First-principles data

FeTi2Si2 in P4/mbm, (100) surface, 12.0 Å film by DFT (r2SCAN) (remark: doubtful) => work function 4.02 eV
Sc-Zr-Zn compound ScZrZn2 in Cmcm, (010)-oriented surface, slab thickness = 4.7 Å by DFT (r2SCAN) => surface energy 1.49 J/m2
Cs2TcFCl5 in I4mm by DFT (r2SCAN) => lattice constant a 7.269 Å, lattice constant c 10.06 Å, density 3.499 g/cm³, mean distance to the nearest neighbour 2.533 Å, mean distance from Cs to its 12 nearest neighbours 3.622 Å
Ag2Al5 in I4/mmm, neutral N interstitial, 35-atom cell by r²SCAN+rVV10 => density of states within about 0.4 eV of the Fermi level 0.327 states/eV per atom
magnesium beryllium cadmium telluride (Mg2BeCd3Te6) in P3m1 by DFT (PBEsol) => formation energy -0.47 eV/atom
Sc-Pd-Ni-Zn compound Sc4Pd2NiZn in R-3m, (11-20)-oriented surface, slab thickness = 9.2 Å by DFT (r2SCAN) => density of states within about 0.2 eV of the Fermi level 0.839 states/eV per atom
Rb4PbBr6 in R-3c, neutral Br vacancy, 44-atom cell by r²SCAN+rVV10 => calculated widest gap near the Fermi level 2.307 eV, calculated gap between filled and empty levels 1.268 eV
potassium copper niobium sulfide (K2CuNbS4) in Fddd, (100)-oriented surface, slab thickness = 6.9 Å by DFT (PBEsol) => work function 3.86 eV